Computed values

Crystal & Symmetry & Case & Theory & Result \\
\hline
LiCrRu2 & Fm-3m & +1% biaxial strain in the (001) plane, other dimensions held & PBE & wavenumber of the lowest-lying optical phonon at the Brillouin zone centre (negative if imaginary) 84.14 cm^-1 \\
WTiS3Se & P3m1 & - & GFN1-xTB (tight binding) & B_0 56 GPa \\